Simulation summary

With PBE, we obtain for HfTiO4 [Pmmm] a maximum first-shell Ti–neighbour separation r$_{max}$ of 2.066 Å.
With PBE, we obtain for WTi$_{3}$Si$_{4}$ [Pmm2] a maximum first-shell Ti–neighbour separation r$_{max}$ of 2.992 Å.
With PBEsol, we obtain for Ti3VO8 [C2/m] (+1.5% uniaxial strain along [010]) a maximum first-shell Ti–neighbour separation r$_{max}$ of 1.970 Å and an average lateral strain of -0.504 %.
With PBEsol, we obtain for TiNbO4 [Cmmm] (-1% biaxial strain in the (100) plane) a maximum first-shell Ti–neighbour separation r$_{max}$ of 1.966 Å and a (100) out-of-plane strain of 0.359 %.
Calculations on ordered Hf$_{0.25}$Ti$_{0.75}$O$_{2}$ [C2/m] ((100) in-plane biaxial strain of +4.5%) with PBEsol yield a maximum first-shell Ti–neighbour separation r$_{max}$ of 2.028 Å and a (100) out-of-plane strain of -5.402 %.
With PBEsol, we obtain for TiMoP [Pmn21] (+1.2% biaxial strain in the (001) plane) a maximum first-shell Ti–neighbour separation r$_{max}$ of 2.785 Å and a (001) out-of-plane strain of -0.836 %.
With PBE, we obtain for FeB-type TiSi [Pnma] (+1% uniaxial strain along [001]) a maximum first-shell Ti–neighbour separation r$_{max}$ of 2.779 Å and an average lateral strain of -0.213 %.
With PBEsol, we obtain for TiNbGe2 [Amm2] (+1.5% biaxial strain in the (100) plane) a maximum first-shell Ti–neighbour separation r$_{max}$ of 3.106 Å and a (100) out-of-plane strain of -1.262 %.
Calculations on TiNbGe4 [F222] with r2SCAN yield a maximum first-shell Ti–neighbour separation r$_{max}$ of 2.954 Å.
With r2SCAN, we obtain for Ti$_{3}$VSi$_{8}$ [Amm2] ((001) in-plane biaxial strain of -1.6%) a maximum first-shell Ti–neighbour separation r$_{max}$ of 2.812 Å and a (001) out-of-plane strain of 1.127 %.
With PBE, we obtain for TiPdSi$_{2}$ [P2$_{1}$/m] ((100) in-plane biaxial strain of -0.8%) a maximum first-shell Ti–neighbour separation r$_{max}$ of 2.759 Å and a (100) out-of-plane strain of 0.889 %.
Calculations on TiVO$_{4}$ [Pmmm] ((001) in-plane biaxial strain of -1%) with PBE yield a maximum first-shell Ti–neighbour separation r$_{max}$ of 2.011 Å and a (001) out-of-plane strain of 0.360 %.
With PBE, we obtain for CaTi$_{2}$O$_{4}$ [Cmcm] (-0.8% [010] uniaxial strain) a maximum first-shell Ti–neighbour separation r$_{max}$ of 2.122 Å and an average lateral strain of 0.249 %.
With PBEsol, we obtain for Hf$_{2}$ZrTiN$_{4}$ [P2/m] ((001) in-plane biaxial strain of -1%) a maximum first-shell Ti–neighbour separation r$_{max}$ of 2.197 Å and a (001) out-of-plane strain of 0.859 %.
Calculations on NbTi$_{3}$O$_{8}$ [Pmm2] with r2SCAN yield a maximum first-shell Ti–neighbour separation r$_{max}$ of 2.037 Å.
Calculations on CaTiCl$_{5}$ [C2/c] (+0.75% [001] uniaxial strain) with PBEsol yield a maximum first-shell Ti–neighbour separation r$_{max}$ of 2.426 Å and an average lateral strain of -0.197 %.